antiperovskite Sc₃TlC; DFT-r2SCAN; density: 6.25 g/cm³; cohesive energy: 5.12 eV/atom; states at Fermi level: 0.06 per eV per atom
Cs₃Au₂N₃ (C2/m); DFT-r2SCAN; net moment: 0.0 μB/atom
CsKCaSi₄ (P2₁/m); DFT-r2SCAN; net moment: 0.0 μB/atom
NaTlS2 (P63/mmc); DFT-r2SCAN; density: 5.32 g/cm³; cohesive energy: 2.91 eV/atom